Task: estimate the LDA result for La2NiSb [Amm2].
Answer: atomic volume 25.5 Å³/atom